{"compound": "tetragonal SnTiPb2O6", "space_group": "P4/mmm", "method": "AM05", "remark": "without LO-TO splitting", "ω_max(Γ) [cm^-1]": 740}
{"compound": "In2GaAlO6", "space_group": "Cm", "method": "GGA-PBEsol", "E_f [eV per atom]": -2.0}
{"compound": "Nb2O5", "space_group": "Pbam", "method": "GGA-PBE", "longest Nb bond length in the first coordination shell [Å]": 2.106}
{"compound": "fcc iridium", "method": "GGA-PBE", "remark": "doubtful", "bulk modulus [GPa]": 349, "experiment": "bulk modulus = 370 GPa (fcc)"}
{"compound": "orthorhombic MoTa2CN2", "space_group": "Amm2", "system": "+2.4% [001]/[100] shear strain", "method": "r²SCAN", "DOS near EF (about ±0.2 eV) [states/eV per atom]": 0.166, "strain energy per atom [meV per atom]": 3.659, "shear component of the stress tensor [GPa]": 4.272}
{"compound": "hexagonal VN (vanadium nitride)", "space_group": "P63mc", "system": "fixed AlN cell", "method": "PET-MAD-S 1.6 (machine-learned potential)", "softest optical mode frequency at q = 0 (negative if unstable) [cm^-1]": 82.66}
{"compound": "B2 WMo", "space_group": "Pm-3m", "method": "EAM (force field)", "remark": "without LO-TO splitting", "ω_max(Γ) [cm^-1]": 196}
{"compound": "triclinic Co3Zr2Li5O10", "space_group": "P1", "method": "PBE+U", "net magnetic moment μ [μ_B/atom]": 0.2}
{"compound": "tetragonal Al2YLaO6", "space_group": "P4/mmm", "system": "ε_[001] = +0.8%, uniaxial", "method": "GGA-PBEsol", "remark": "without LO-TO splitting", "ω_max(Γ) [cm^-1]": 789}
{"compound": "monoclinic Mo3TiC4", "space_group": "C2/m", "method": "GGA-PBE", "remark": "doubtful: it includes the strain energy of another functional's geometry", "E_f [eV per atom]": -0.2}
{"compound": "trigonal Mg4H2O5", "space_group": "P-3m1", "system": "ε_[1-100] = +0.5%, uniaxial", "method": "PBE+D3(BJ)", "strain energy per atom [meV per atom]": 0.152, "uniaxial stress (tension positive) [GPa]": 1.176}
{"compound": "ScInN2", "space_group": "P4/mmm", "system": "-3% uniaxial strain along [110], other dimensions held", "method": "GGA-PBEsol", "remark": "without LO-TO splitting", "ω_max(Γ) [cm^-1]": 519}
{"compound": "monoclinic Pb7S6Se", "space_group": "C2/m", "system": "ε_[001] = +1%, uniaxial", "method": "GGA-PBE", "remark": "doubtful", "effective mass of electrons [m0]": 0.15}
{"compound": "Zr2Mo2Si3Ge", "space_group": "Pm", "method": "GGA-PBE", "DOS near EF (about ±0.2 eV) [states/eV per atom]": 0.760}
{"compound": "tetragonal SnMg2SiAs4", "space_group": "I-4", "system": "-3% (110) biaxial strain", "method": "DFT-LDA", "cell volume per atom [Å3/atom]": 24}
{"compound": "rhombohedral CrMoWN3", "space_group": "R32", "method": "BLYP", "DOS near EF (about ±0.4 eV) [states/eV per atom]": 0.592, "electron spin polarization in an energy window around EF [%]": 25.08, "largest on-site spin moment [μB]": 1.761}